Simulation summary

[PBE0-D3(BJ)/SMD//B3LYP-D4] Si–O bond breaking in SiF3-OZr(OH)3 (a cluster representing zirconium silicate) via H3O⁺-assisted hydrolysis in water, 3 added explicit waters, c(etchant) = 1 mol/L, along the associative path (remark: this method missed its lab check; the change with temperature is unreliable; the metal has fewer neighbors than in many solids, so may react far more easily than its film; the metal may hold too few waters; forms with a further bridge, which can be much lower, were left out): log10 of the Eyring rate per bond in s⁻¹ (80 °C, 1 mol/L of etchant) = 4.0, log10 of the Eyring rate per bond in s⁻¹ (160 °C, 1 mol/L of etchant) = 5.1
[ωB97M-V/C-PCM//B3LYP-D4] the aqueous cleavage of the Ga-As bond of Ga(OH)2(H2O)-AsH2 (a cluster model of GaAs) by HF, 4 further explicit waters, etchant at 1 mol/L, a path on which the metal first binds the new group (remark: this method missed its lab check; the change with temperature is unreliable; the metal has fewer neighbors than in many solids, so may react far more easily than its film; the metal may hold too few waters; ωB97M-V's barriers on metals are below measured ones): log10 of the Eyring rate per bond in s⁻¹ (80 °C, 1 mol/L of etchant) = -0.8
[ωB97M-V/C-PCM//B3LYP-D4] cleavage of the Sc–O bond by HF in water for the Sc(OH)F(H2O)-OSc(OH)2(H2O) cluster model of Sc2O3, 3 additional explicit water molecules, 1 M etchant, pathway in which the metal first binds the incoming group (remark: this method missed its lab check; the change with temperature is unreliable; the metal has fewer neighbors than in many solids, so may react far more easily than its film; the metal may hold too few waters; ωB97M-V's barriers on metals are below measured ones; forms with a further bridge, which can be much lower, were left out): log10 of the Eyring rate per bond in s⁻¹ (80 °C, 1 mol/L of etchant) = 4.7
[LC-ωPBE-D3(BJ)/SMD//B3LYP-D4] aqueous-phase Si–N bond scission by F⁻/NH4⁺ in the SiN_x model cluster Si(OH)2F-NHSiH3, with 3 extra water molecules treated explicitly, 1 mol L⁻¹ preassembled etchant, via an associative pathway (remark: this method missed its lab check; the change with temperature is unreliable; ωB97M-V's Si-N barriers are far below those from measured etch rates): log10 of the Eyring rate per bond in s⁻¹ (80 °C, 1 mol/L of preassociated etchant) = 7.0
[r2SCAN-D4/SMD//B3LYP-D4] Si–Ge oxidation reaction between HO2⁻ and the Si(GeH3)(OH)2–GeH3 molecular cluster model of SiGe in aqueous solution, 1 M etchant, +2 explicit H2O, multi-step oxidation (remark: this method missed its lab check; the change with temperature is unreliable; rough, as its top isn't a saddle; ωB97M-V's barriers for Ge and SiGe are far above those from measured etch rates): log10 of the Eyring rate per bond in s⁻¹ (80 °C, 1 mol/L of etchant) = 7.5
[LC-ωPBE-D3(BJ)/SMD//B3LYP-D4] aqueous reaction Si(NH2)3-NH2 + F⁻ (Si–N cleavage, SiN_x cluster model), no further explicit solvent waters, etchant at 1 M, associative pathway (remark: this method missed its lab check; the change with temperature is unreliable; with so few waters the barrier may be far off; ωB97M-V's Si-N barriers are far below those from measured etch rates): log10 of the Eyring rate per bond in s⁻¹ (80 °C, 1 mol/L of etchant) = -6.3
[r2SCAN-D4/SMD//B3LYP-D4] F⁻-induced scission of the Si-Br bond of the halogen-etched Si model cluster Si(SiH3)3-Br in water, without additional explicit water molecules, etchant 1 mol L⁻¹, direct path (no adduct) (remark: this method missed its lab check; the change with temperature is unreliable; rough, as its top isn't a saddle; with so few waters the barrier may be far off): log10 of the Eyring rate per bond in s⁻¹ (80 °C, 1 mol/L of etchant) = 9.6
[r2SCAN-D4/SMD//B3LYP-D4] the aqueous cleavage of the Sc-N bond of ScCl2(H2O)-NHSc(OH)2(H2O) (a cluster model of ScN) by H3PO4, 3 further explicit waters, etchant at 1 mol/L, a path on which the metal first binds the new group (remark: this method missed its lab check; the change with temperature is unreliable; rough, as its top isn't a saddle; the metal has fewer neighbors than in many solids, so may react far more easily than its film; the metal may hold too few waters; ωB97M-V's barriers on metals are below measured ones; forms with a further bridge, which can be much lower, were left out): log10 of the Eyring rate per bond in s⁻¹ (80 °C, 1 mol/L of etchant) = 2.8, log10 of the Eyring rate per bond in s⁻¹ (160 °C, 1 mol/L of etchant) = 4.7
[ωB97M-V/C-PCM//B3LYP-D4] aqueous cleavage of the Ga-O bond of Ga(OH)2(H2O)-OIn(OH)2(H2O) (a cluster model of an oxide of In, Ga, Zn or Sn, such as IGZO or ITO) by H2O2 (keeping its O-O bond), 3 additional explicit water molecules, 1 M etchant, pathway in which the metal first binds the incoming group (remark: this method missed its lab check; the change with temperature is unreliable; the metal has fewer neighbors than in many solids, so may react far more easily than its film; the metal may hold too few waters; ωB97M-V's barriers on metals are below measured ones; forms with a further bridge, which can be much lower, were left out): log10 of the Eyring rate per bond in s⁻¹ (80 °C, 1 mol/L of etchant) = 5.7
[ωB97M-V/SMD//B3LYP-D4] cleavage of the Ga–N bond by HBr in water for the GaCl2(H2O)-NH2 cluster model of GaN, pathway with the new ligand coordinating to the metal first, 3 additional explicit waters, preformed etchant complex at 1 mol/L (remark: this method missed its lab check; the metal has fewer neighbors than in many solids, so may react far more easily than its film; the metal may hold too few waters; ωB97M-V's barriers on metals are below measured ones): log10 of the Eyring rate per bond in s⁻¹ (25 °C, 1 mol/L of preassociated etchant) = 4.4
[ωB97M-V/SMD//B3LYP-D4] the aqueous cleavage of the In-Sb bond of In(OH)2(H2O)-SbH2 (a cluster model of InSb) by acid hydrolysis with H3O⁺, 3 further explicit waters, etchant at 1 mol/L, hydrolysis (remark: this method missed its lab check; the change with temperature is unreliable; the metal has fewer neighbors than in many solids, so may react far more easily than its film; the metal may hold too few waters; ωB97M-V's barriers on metals are below measured ones): log10 of the Eyring rate per bond in s⁻¹ (80 °C, 1 mol/L of etchant) = -7.3, Gibbs energy barrier at 160 °C (largest rise from the reactants or any minimum reached first) = 140.1 kJ/mol, log10 of the Eyring rate per bond in s⁻¹ (160 °C, 1 mol/L of etchant) = -3.9
[PBE0-D3(BJ)/SMD//B3LYP-D4] cleavage of the Si–O bond by H3PO4 in water for the Si(OSiH3)F2-OSiH3 cluster model of SiO2, no further explicit solvent waters, etchant at 1 M, associative pathway (remark: this method missed its lab check; the change with temperature is unreliable): log10 of the Eyring rate per bond in s⁻¹ (80 °C, 1 mol/L of etchant) = 2.5, log10 of the Eyring rate per bond in s⁻¹ (160 °C, 1 mol/L of etchant) = 2.6